Ca2Pd5InGe2 (P4/mbm)
functional: r²SCAN
ε″ (interband, 3 eV): 7.5
ε″ (interband, 5 eV): 6.3

Al2IrLa8 (C2/m, no. 12)
functional: r²SCAN
G-modulus: 15.7 GPa
elastic modulus (E): 41.9 GPa
transverse contraction ratio: 0.34
calculated density: 6.70 g/cm3
bulk modulus (K): 42.2 GPa
elastic anisotropy (universal index): 1.0

Ag3Au2Zn3 (Pmmm)
functional: r²SCAN
density of electronic states at εF: 0.25 per eV per atom

Ag2LiGe (Fm-3m, no. 225)
functional: r²SCAN
ε″ (interband, 0.5 eV): 27
ε″ (interband, 0.75 eV): 40
ε″ (interband, 1 eV): 21
ε″ (interband, 1.25 eV): 8.1
ε″ (interband, 1.5 eV): 4.3
ε″ (interband, 2 eV): 2.7

AlRhHf4 (I422, no. 97)
functional: r²SCAN
ε″ (interband, 3 eV): 14
ε″ (interband, 5 eV): 7.5

La2AgC2 (C2/c)
functional: r²SCAN
real part of the dielectric function at 633 nm: -1.2
ε″(633 nm): 13

In2PbBr8 (C2/c, no. 15)
functional: r2SCAN+rVV10
dNN(In–Br): 2.47 Å
dNN(Pb–Br): 3.04 Å

Sc3VNi12 (P4/mmm)
functional: r²SCAN
ΔHf: -0.34 eV/atom